[CCSD(T)//ωB97X-D3(BJ)] gas-phase dissociative electron attachment e⁻ + HfH(NMe2) → HfH⁻ + NMe2 (remark: not checked against measurements; the spin-orbit correction may lower a closed shell slightly too much): thermodynamic threshold energy at 0 K = 3.86 eV
[r²SCAN molecular dynamics] a-Si3N4 with F and NH after structural rearrangement, one impact of a neutral 25 eV Ar atom, incident along the normal, aimed at a point 0.1 Å from the highest Si atom, on a line that passes 0.69 Å from F 0.6 Å above the top and 0.10 Å from Si 0.8 Å below the top, slab at 0 K (remark: not checked against measurements; one trajectory, not a mean; a learned potential made the glass): number of the slab's bonds left broken (between the atoms that remain, after relaxing) = 1, number of new bonds in the slab (between the atoms that remain, after relaxing) = 1
[r²SCAN+rVV10] bare Mo(110) slab, surface Mo atom (bonded to 10 Mo, and to Cl and Ta of the adsorbate; level with the adsorbate-free surface's top heavy atom; one of 2 alike) beside intact adsorbed TaCl5, coverage 0.89 per nm² (remark: at best metastable, as a reacted form is lower): d_min(Mo–Mo) = 2.62 Å, longest Mo–Mo bond length = 3.20 Å, Mo–Cl bond length to the adsorbate = 2.56 Å, Mo–Ta bond length to the adsorbate = 2.68 Å
[RPBE on r²SCAN geometries] TiC (space group Fm-3m, No. 225), Au substitutional on Ti (remark: not checked against measurements): defect formation energy of dissolved Au, chemical potentials fixed by bulk Au and bulk Ti = 6.86 eV
[r²SCAN with semicore states] low-density amorphous structure of InGaZnO4 at 4.75 grams per cubic centimetre, Ga atom (bonded to 4 O at 1.81 to 1.87 Å), defect-free, quenched sample 4 (remark: such values missed their lab check; a learned potential made the glass): ⁷¹Ga quadrupolar coupling constant C_Q = -19.7 MHz
[RPBE on r²SCAN+rVV10 geometries] one Zr atom on unsupported monolayer h-BN with a hole formed by removing one N and its three neighbours, its 6 rim atoms replaced with O (remark: the same calculation in r2SCAN+rVV10 missed its lab check): binding strength at the deepest site, measured from the isolated atom (positive if bound) = 0.72 eV, energy at the most stable site relative to an adatom on the pristine sheet = -0.26 eV
[DFT-HSE06] α-quartz GeO2, Ge vacancy, charge -3, spin 1/2, about C1 symmetry, nucleus: O with 1 Ge at 1.77 Å, with the most spin (remark: this charge is never the stable one): ¹⁷O hyperfine coupling (Axx + Ayy + Azz)/3 = -34.2 MHz, axial component of the ¹⁷O hyperfine tensor, (A∥ − A_iso)/2 = -138 MHz, ¹⁷O quadrupole coupling constant = -14.8 MHz, EFG asymmetry parameter η = 0.87, net spin within the atom's Voronoi cell = 0.964 electrons, s-orbital spin population in the atom's PAW sphere = 0.011 electrons
[rev-vdW-DF2] α-quartz SiO2(0001) slab with a geminal hydroxyl coverage of 9.7 OH/nm², ordered monolayer of the aminosilane C6H17NSi (O-H* + R-SiMe2(NMe2) → O-SiMe2R* + HNMe2, R = ethyl), 1.95 molecules per nm², 2 per cell (remark: this kind of calculation missed its lab check): film thickness from the topmost atom of the uncoated substrate to the topmost atom of the monolayer, ignoring hydrogen = 2.8 Å
[DFT-r2SCAN] excess K atom dissolved in methylated organosilicate (SiCOH), one –CH3 per Si, charge +1, mean over cells (remark: the glass is a bond-switching model): q_Bader(K) at the migration saddle = 0.90 e, M_tot at the migration TS = 0 Bohr magnetons, d_min(K–X), X = any atom, migration saddle point = 2.49 Å, distortion energy of the amorphous matrix at the saddle point for migration = 0.60 eV
[HSE06 on r²SCAN geometries] amorphous In-Zn mixed oxide with a molar In-to-Zn ratio of 1:2, H atom (neighbours Zn at 1.79 Å (which has 4 O), Zn at 1.97 Å (4 O), In at 2.18 Å (5 O); nearest O at 2.37 and 2.52 Å) at interstitial H (charge 0; as H on metal; nearest metals Zn at 1.8 Å, Zn at 2.0 Å, In at 2.2 Å, Zn at 3.1 Å and Zn at 3.1 Å) (remark: a learned potential made the glass; the structure isn't a minimum in HSE06; this form is never the stable one in HSE06): s-orbital spin population in the atom's PAW sphere = 0.195 electrons
[DFT-HSE06] α-Al2O3 (space group R-3c, No. 167), oxygen divacancy, charge +1, spin 1/2, about Ci symmetry, nucleus: O with 4 Al at 1.83 to 2.01 Å, 3.57 Å from the atom with the most spin, mean of 2 alike: ¹⁷O hyperfine coupling (Axx + Ayy + Azz)/3 = -7.85 MHz, axial component of the ¹⁷O hyperfine tensor, (A∥ − A_iso)/2 = -1.63 MHz, ¹⁷O quadrupole coupling constant = 2.27 MHz, EFG asymmetry parameter η = 0.59, net spin within the atom's Voronoi cell = 0.016 electrons, s-orbital spin population in the atom's PAW sphere = 0.001 electrons
[r²SCAN+rVV10] bare W(110), reaction Hf(NMe2)4 → Hf(NMe2)3* + NMe2* (Hf(NMe2)4 = tetrakis(dimethylamido)hafnium) at a full inhibitor layer of methanethiol (bound by MeSH → CH3S* + ½ H2; 8.1 per nm²), less one molecule per cell,, 1.48 nm² cell (remark: not checked against measurements; the inhibitors move aside, over an unknown barrier; the reference layer relaxed to a lower form): reaction energy to the adsorbed products, relative to the separated reactants = 2.12 eV
[DFT-r2SCAN] zinc blende AlN with Li on 4.17% of the cation sites and V on 4.17% of the cation sites, stress-free, one quasi-random Al44Li2V2N48 cell (remark: not checked against measurements): unit-cell dimension a = 4.382 Å
[r²SCAN-D4//PBE0-D3(BJ)] the gas-phase reaction NbF5 + SiH4 → NbHF4 + SiH3F (remark: not checked against measurements): ΔrH(298 K) = 54.5 kJ mol⁻¹
[CCSD(T)//ωB97X-D3(BJ)] the gas-phase dissociative ionization e⁻ + CI → C + I⁺ + 2 e⁻ (remark: not checked against measurements): thermodynamic threshold energy at 0 K = 12.90 eV
[RPBE ΔSCF on r²SCAN+rVV10 geometries] clean (001) face of TiSi2 in the C54 structure, surface Si atom (bonded to 3 Si and 4 Ti, and to N of the adsorbate; level with the adsorbate-free surface's top heavy atom) beside intact adsorbed benzotriazole, coverage 0.64 per nm² (remark: its lab check passed, but had no case like this; the thin slab distorts; the surface is metastable, as it has a lower form): Si 2p3/2 core-level binding energy (CLBE, Fermi-level reference, aligned to one measured peak) = 99.63 eV, binding energy offset of the silicon 2p3/2 photoemission peak from the substrate's own peak = 0.55 eV
[rev-vdW-DF2] dissociation step *CHC(C)O → *CCO + *CH on the (111) facet of Cu (remark: a lower path, on which other bonds change too, may exist): C···C distance in the TS, breaking bond = 1.91 Å, modulus of the imaginary harmonic frequency of the transition structure on a rigid slab = 500 cm⁻¹, transition-state net Bader charge of the adsorbate = -1.05 e, ΔE_ZPE‡ for the forward reaction = -0.06 eV
[HSE06 ΔSCF on r²SCAN+rVV10 geometries] H/Si(110) (1 ML, one H on each top Si), F atom (in CHF2; bonded to C; one of 2 alike) of reacted CF2 (turned into CHF2 (with H from the slab, on Si)), coverage 0.80 per nm² (remark: other products may be lower): F 1s BE (vs. E_vac of the adsorbate-free surface, one-point calibration to experiment) = 691.10 eV
[HSE06 on r²SCAN geometries] a-InGaZnO (In:Ga:Zn = 4:2:3), O atom (bonded to 3 In and 1 Zn; 3.54 Å from the defect) at interstitial H (charge -1; as H on metal; nearest metals In at 1.8 Å, In at 2.0 Å, Ga at 2.1 Å, In at 2.6 Å and In at 3.5 Å) (remark: such values missed their lab check; a learned potential made the glass; usually not the lowest form at this charge; the sign means little, as η is near 1): ¹⁷O QCC (C_Q) = 3.06 MHz
[RPBE on rescaled r²SCAN geometries] PtAl (space group P2_13, No. 198), freestanding 0.56 nm thick membrane with (111) surface orientation, made, 8 atomic layers, unlike faces with the top one Pt-terminated and cut 0.87 Å above the next Al layer, 300 K, current along [10-1] (remark: not checked against measurements): ballistic conductance per unit width at E − EF = -0.2 eV = 3.43 G₀/nm, ballistic conductance per unit width at E − EF = -0.1 eV = 3.74 G₀/nm, ballistic conductance per unit width at E − EF = +0.1 eV = 2.43 G₀/nm, ballistic conductance per unit width at E − EF = +0.2 eV = 2.58 G₀/nm
[r²SCAN+rVV10] (2×1)-reconstructed Ge(100) surface with each dimer atom capped by a single H, band of the bend of GeH bonded to three Ge (2 modes per cell) at the reacting site before the step Ge-H* + SiMe3(NMe2) → Ge-SiMe3* + HNMe2, 1.3 nm² cell: harmonic wavenumber of the lowest mode in the band = 552 cm⁻¹, highest harmonic normal-mode frequency within the band = 557 cm⁻¹
[one-shot HSE06 on r²SCAN+rVV10 orbitals and geometries] free-standing (-111) slab of monoclinic (P21/c) HfO2 with 5 cation layers, with 3 H2O taken up on each face per 44 Å² cell (remark: this method missed its lab check; sensitive to the arrangement of H; the k-mesh can miss a band edge): IP (bulk VBM, average of both sides) = 6.82 eV
[DFT-HSE06] tetragonal (P42/nmc) HfO2 with Al on 12.5% of the cation sites, Ce on 6.25% of the cation sites and compensating vacancies on 3.12% of the O sites, stress-free, one quasi-random Hf26Al4Ce2O62 cell (remark: not checked against measurements; the tetragonal cell is distorted, and is tetragonal only on average): short lattice constant of the pseudocubic cell = 5.073 Å, intermediate axis length of the pseudocubic unit cell = 5.080 Å, pseudocubic long-axis length = 5.213 Å
[ωB97M-V//ωB97X-D3(BJ)] gas-phase dissociative ionization e⁻ + HfCp2Me → HfCpMe⁺ + Cp + 2 e⁻ (remark: not checked against measurements): thermodynamic threshold energy at 0 K = 10.77 eV